Computed values

At the r2SCAN+rVV10 level, a loss peak (mostly the O-H stretch of weakly hydrogen-bonded OH bonded to Si; the higher in wavenumber of 2 such) in the infrared difference spectrum (after less before, reacting groups only, field normal to the surface, 20 cm-1 line width) of the step O-HfI3* + NH3 → O-HfI2(NH2)* + HI (earlier: HfI4 binds at O-H and loses I as HI) on α-cristobalite SiO2(101) with 4.9 single silanols per nm² (1.6 nm² cell) (remark: not checked against measurements; the product may have lower forms) shows a decrease in IR intensity per cell (single-line equivalent, matched by peak height) of 2.4 km/mol.
According to r2SCAN+rVV10, a loss peak (mostly the antisymmetric N-H stretch of weakly hydrogen-bonded NH2 bonded to Si) in the infrared difference spectrum (after less before, reacting groups only, field normal to the surface, 20 cm-1 line width) of the step N-H* + HfI4 → N-HfI3* + HI on (0001)-oriented β-Si3N4 with 6.0 NH2 and 6.0 NH surface species per nm² (computational cell 1.5 nm² in area) (remark: not checked against measurements; the product may have lower forms) has a decrease in IR intensity per cell (single-line equivalent, matched by peak height) of 25 km/mol.